Crystal, System, Method, Remark, Result
reaction 9 Cu(P(CH3)3)(acac)(g) + 13 Al(CH3)3(g) → Cu9Al4(s) + 9 Al(acac)(CH3)2(g) + 9 P(CH3)3(g) + 21 CH3(g), acac: acetylacetonate, ωB97M(2) with measured sublimation enthalpies and rev-vdW-DF2's formation energy of the solid, the same calculation in ωB97M-V missed its lab check, Δ_rH(298 K) 16.07 eV
tetragonal GeO2, "Tc-for-Ge substitution, total spin moment of 1 μB in the +2 charge state and 2 μB in the +1 charge state", DD-r2SCAN, such values missed their lab check, "energy released on relaxing charge state +2 from the equilibrium geometry of charge state +1 to its own 0.84 eV; Huang-Rhys parameter for charge state +2, from the relaxed geometry of charge state +1 12; effective phonon frequency ħΩ for charge state +2 in the +2/+1 configuration coordinate diagram 64 meV; energy released on relaxing charge state +1 from the equilibrium geometry of charge state +2 to its own 0.83 eV; Huang-Rhys parameter for charge state +1, from the relaxed geometry of charge state +2 11; effective phonon frequency ħΩ for charge state +1 in the +2/+1 configuration coordinate diagram 65 meV"
bare anatase-phase TiO2 (101) substrate, "N atom (bonded to H and 2 C, and to Ti of the surface) of intact adsorbed HNMe2, adsorbed at an areal density of 0.86/nm²", r2SCAN on r2SCAN+rVV10 geometries, -, "ground-state Bader charge of N -1.22 e; final-state Bader charge of N, including the core-hole charge -1.21 e; core-hole-induced increase in the adsorbate's Bader electron count (overestimates CT) 0.17"
cubic AlSb, Rh-for-Al substitution, HSE, -, highest stable charge state 1 e; lowest charge state that is stable -2 e